Calculated properties

## Y4SiTeS2 (P2/m)
DFT-r2SCAN results
ε′(633 nm): 3.3
imaginary dielectric function ε2(633 nm): 8.3